Calculated properties

Q: What does SevenNet-0 (machine-learned potential) give for AgGeSiAsP2 (P1, No. 1) (remark: doubtful: it relaxed to a cell whose proportions differ from the given one's by over 8%)?
A: The VRH shear modulus G is 17.76 GPa, the VRH Young's modulus is 48.23 GPa, the highest Γ-point phonon frequency of the simulation cell is 408.1 1/cm, the mixing energy relative to AgGeSiP3 and AgGeSiAs3 in the Cm structure is -23.38 meV atom⁻¹, the VRH Poisson's ratio is 0.358 and the aggregate compressional wave velocity VP is 4.246 km s⁻¹.

Task: estimate the PET-OMat-S (machine-learned potential) result for YNbO4 (P2/c).
Answer: VRH shear modulus G 62.18 GPa, VRH Young's modulus 162.8 GPa, total energy with respect to the I41/a structure 0.310 meV atom⁻¹, VRH Poisson's ratio 0.309, aggregate compressional wave velocity VP 6.461 km s⁻¹ and S-wave velocity of the polycrystalline material 3.396 km s⁻¹